First-principles data

Formula  Space group  System  Method  Mean atomic volume [Å³ per atom]
orthorhombic MnRuBi3  Cmmm, #65  -  r2SCAN meta-GGA  25.7
Ge3Si3N8  R3  +3% uniaxial strain along [0001]  PET-MAD-S 1.6 (machine-learned potential)  10.5